HSE run on C3H12N12O2 (P-1) finished: calculated smallest valence-to-conduction band separation at the same k-point = 4.55 eV, bandgap calculated with spin–orbit coupling (SOC) = 4.53 eV
r²SCAN run on tetragonal CaNi₄Ge₆ (I-42m) finished: ρλ along the worst axis = 17.7 ×10⁻¹⁶ Ω m²
r²SCAN run on rhombohedral Li₂Ba₂UO₆ (R-3m) finished: electron effective mass for density of states calculations = 45 m0, NC (300 K) = 7.6e+21 cm^-3, energy separation between the two lowest conduction bands = 0.78 eV, hole effective mass mp* = 5.7 m0, valence band DOS mass = 15 m0, VB effective density of states at 300 K = 1.4e+21 cm^-3
r²SCAN+rVV10 run on trigonal Ce₂H₂ICl₃ (P3m1) finished: bulk modulus = 27 GPa
r²SCAN+rVV10 run on orthorhombic YAlS₃ (Ama2) (remark: elastically unstable) finished: calculated density = 2.78 g/cm³
r²SCAN+rVV10 run on Rb3Nb6SBr17 (C2/c) finished: Bader volume averaged over Rb sites = 29.0 Å3, Bader volume averaged over Nb sites = 14.0 Å3, Bader volume averaged over S sites = 15.5 Å3, Bader volume averaged over Br sites = 33.3 Å3
r²SCAN+rVV10 run on monoclinic C₂H₈CaO₆P₂ (C2/c) finished: average electron effective mass = 0.59 m0
r²SCAN+U run on denningite-type CuMnTe₄O₁₀ finished: electron occupation of the 3d subshell per copper atom = 9.2, Cu 3d-band center vs. VBM (occupied states) = -1.94 eV, electron occupation of the 3d subshell per manganese atom = 5.2, Mn 3d-band center vs. VBM (occupied states) = -1.84 eV, electron occupation of the 5s subshell per tellurium atom = 1.4, Te 5s-band center vs. VBM (occupied states) = -8.80 eV
r²SCAN+rVV10 run on KCmGeSe4 (P21) finished: total moment μ_tot = 0.00 μB per formula unit
r²SCAN run on Pd14CuAg (Amm2) finished: E_form = 0.00 eV atom⁻¹
r²SCAN run on tetragonal EuOs₂P₂ (I4/mmm) finished: ε2^inter(3 eV) = 12, ε2^inter(5 eV) = 7.4
r²SCAN run on monoclinic Ti₂NiSi₂ (C2/m) finished: bulk modulus = 171 GPa